Calculated properties

With HSE06 on r²SCAN geometries, we obtain for an In atom (bonded to 4 O at 2.09 to 2.13 Å) in amorphous In$_2$O$_3$ (a-In$_2$O$_3$) (defect-free, quenched sample 6) (remark: such values missed their lab check, which had only other elements; a learned potential made the glass; the sign means little, as η is near 1) a ¹¹⁵In quadrupolar coupling constant C_Q of -299 MHz.
Calculations on an In atom (bonded to 6 O; 3.48 Å from the defect) at an O vacancy with one H 3.8 Å away (charge -1; as H on metal; the missing O was bonded to 1 Ga and 2 Zn; the metals nearest to the vacant site are In at 1.6 Å, In at 1.8 Å, Zn at 1.9 Å, Zn at 3.5 Å and In at 3.6 Å) in a-InGaZnO (In:Ga:Zn = 5:1:3) with HSE06 on r²SCAN geometries (remark: such values missed their lab check, which had only other elements; a learned potential made the glass; it may ionize in a larger cell; metals trap two of the electrons, and in HSE06 such forms are almost never as stable as charge +1) yield a ¹¹⁵In quadrupolar coupling constant C_Q of 276 MHz.